DFT results

Crystal; Space group; Method; Density [g/cm³]; Mean distance to the nearest neighbour [Å]; Lattice constant a [Å]; Lattice constant c [Å]; Mean distance from the Cr site to its first shell of neighbours [Å]
Cr5W2 intermetallic; I4/mmm, No. 139; DFT (r2SCAN); 11.72; 2.515; 2.931; 20.70; 2.614